Calculations on amorphous Hf60Si40 oxide with r2SCAN with HSE06's shift (remark: a learned potential made the glass) yield a calculated Tauc gap of 6.00 eV and a refractive index at 633 nm of 1.842. Calculations on glassy TiO2-Nb2O5 (molar ratio 94.7:5.3) with r2SCAN with HSE06's shift (remark: a learned potential made the glass) yield a calculated Tauc gap of 4.02 eV and a refractive index at 633 nm of 2.422. With r2SCAN with HSE06's shift, we obtain for amorphous Zr80Hf12Ta8 oxide (remark: a learned potential made the glass) a calculated Tauc gap of 5.02 eV and a refractive index at 633 nm of 2.192. With r2SCAN with HSE06's shift, we obtain for glassy La2O3-TeO2 (molar ratio 13.6:86.4) (remark: a learned potential made the glass) a calculated Tauc gap of 3.62 eV and a refractive index at 633 nm of 2.090. Calculations on amorphous Si87Al13 oxynitride with 43% N with r2SCAN with HSE06's shift (remark: a learned potential made the glass) yield a calculated Tauc gap of 5.50 eV and a refractive index at 633 nm of 1.740. With r2SCAN with HSE06's shift, we obtain for glassy Se78Ge22 (remark: a learned potential made the glass; this method failed a lab check: Tauc gap, between like materials) a calculated Tauc gap of 1.78 eV. Calculations on glassy Ta2O5-TiO2 (molar ratio 52.7:47.3) with r2SCAN with HSE06's shift (remark: a learned potential made the glass) yield a calculated Tauc gap of 4.26 eV and a refractive index at 633 nm of 2.220. Calculations on glassy Hf0.86Y0.14O1.36N0.38 with r2SCAN with HSE06's shift (remark: a learned potential made the glass) yield a calculated Tauc gap of 3.88 eV and a refractive index at 633 nm of 2.255. With r2SCAN with HSE06's shift, we obtain for glassy SiO2-Al2O3 (molar ratio 72.6:27.4) (remark: a learned potential made the glass) a calculated Tauc gap of 6.53 eV and a refractive index at 633 nm of 1.534. With r2SCAN with HSE06's shift, we obtain for amorphous Si68Al32 oxynitride with 26% N (remark: a learned potential made the glass) a calculated Tauc gap of 5.85 eV and a refractive index at 633 nm of 1.701. With r2SCAN with HSE06's shift, we obtain for glassy Y2O3-SiO2-ZrO2-HfO2 (molar ratio 18.3:28.4:28.4:24.9) (remark: a learned potential made the glass) a calculated Tauc gap of 5.57 eV and a refractive index at 633 nm of 1.948. Calculations on amorphous Ge50As12Te38 with r2SCAN with HSE06's shift (remark: a learned potential made the glass; this method failed a lab check: Tauc gap, between like materials) yield a calculated Tauc gap of 0.393 eV. With r2SCAN with HSE06's shift, we obtain for amorphous Hf33Y25Si24Zr18 oxide (remark: a learned potential made the glass) a calculated Tauc gap of 5.57 eV and a refractive index at 633 nm of 1.948. Calculations on glassy Te57Sb32As11 with r2SCAN with HSE06's shift (remark: a learned potential made the glass; this method failed a lab check: Tauc gap, between like materials) yield a calculated Tauc gap of 0.627 eV. Calculations on glassy Al2O3-ZrO2 (molar ratio 47.1:52.9) with r2SCAN with HSE06's shift (remark: a learned potential made the glass) yield a calculated Tauc gap of 5.48 eV and a refractive index at 633 nm of 1.893. With r2SCAN with HSE06's shift, we obtain for glassy Se42Ga30Ge28 (remark: a learned potential made the glass; this method failed a lab check: Tauc gap, between like materials) a calculated Tauc gap of 1.05 eV. Calculations on glassy TiO2-ZnO-Ta2O5 (molar ratio 56.8:29.5:13.6) with r2SCAN with HSE06's shift (remark: a learned potential made the glass) yield a calculated Tauc gap of 4.19 eV and a refractive index at 633 nm of 2.228. Calculations on amorphous Ge33Sb20Se41S6 with r2SCAN with HSE06's shift (remark: a learned potential made the glass; this method failed a lab check: Tauc gap, between like materials) yield a calculated Tauc gap of 0.749 eV. Calculations on amorphous Ge38S33Te29 with r2SCAN with HSE06's shift (remark: a learned potential made the glass; this method failed a lab check: Tauc gap, between like materials) yield a calculated Tauc gap of 0.889 eV. With r2SCAN with HSE06's shift, we obtain for glassy Se67Ge21Sn12 (remark: a learned potential made the glass; this method failed a lab check: Tauc gap, between like materials) a calculated Tauc gap of 1.35 eV. With r2SCAN with HSE06's shift, we obtain for glassy HfO2-Ta2O5-MgO (molar ratio 55.5:15.6:28.9) (remark: a learned potential made the glass) a calculated Tauc gap of 5.14 eV and a refractive index at 633 nm of 2.040. With r2SCAN with HSE06's shift, we obtain for glassy Al2O3-SiO2-TiO2-BaO (molar ratio 30.7:45.8:14.4:9.2) (remark: a learned potential made the glass) a calculated Tauc gap of 4.88 eV and a refractive index at 633 nm of 1.669. With r2SCAN with HSE06's shift, we obtain for glassy SiO2-Y2O3 (molar ratio 97.4:2.6) (remark: a learned potential made the glass) a calculated Tauc gap of 6.84 eV and a refractive index at 633 nm of 1.500. Calculations on glassy Al2O3-SrO-SiO2 (molar ratio 56.2:26.6:17.2) with r2SCAN with HSE06's shift (remark: a learned potential made the glass) yield a calculated Tauc gap of 5.60 eV and a refractive index at 633 nm of 1.653.